DFT results

* C in place of one Pt atom 4.0 Å below the Si-terminated PtSi(011) surface, axes b < a < c, C relaxes off the site: rev-vdW-DF2 perpendicular height of carbon measured from the outermost atoms of the clean surface -4.07 angstrom, off-center displacement of C 1.07 angstrom, closest carbon–silicon contact distance 1.85 angstrom, closest carbon–platinum contact distance 2.17 angstrom, q_Bader(C) -2.12 e, largest shift in a host atom's position 0.71 angstrom
* the gas-phase reaction P(NMe2)2 → P(NMe2) + NMe2: a collision-limit estimate on PBE0-D3(BJ) (remark: not checked against measurements) upper-limit estimate of log10(k_∞ / s⁻¹) at T = 200 °C -10.9, upper-limit estimate of log10(k_∞ / s⁻¹) at T = 300 °C -5.7, upper-limit estimate of log10(k_∞ / s⁻¹) at T = 400 °C -2.1